At the r2SCAN on r2SCAN+rVV10 geometries level, a surface Zr atom (bonded to 6 O, and to N of the adsorbate; 1.8 Å below the adsorbate-free surface's top heavy atom) beside intact adsorbed aniline on hydroxylated monoclinic ZrO2(-111), with 4.5 bridging OH per nm² (coverage 0.75 per nm²) (remark: a bond of the surface opens) shows a Bader charge of Zr (ground state) of 2.63 e and a Bader charge of Zr (with the core hole, counting its charge) of 2.66 e.
According to r²SCAN, C_O in the Pt(111)/m-HfO2(010)/Pt(111) stack (1.3 angstrom from the electrode's outer atomic plane at interface no. 1, bonding partners 2 Hf and 1 Pt, 9.4×10¹³ per square centimetre) (remark: one site in one model; the defect moves or rebonds away from this site) has a number of Bader electrons that the electrode gains from the defect of 0.25, a length of the C atom's shortest bond, to Pt of 1.98 Å and a Bader charge of the C atom of -0.72 e.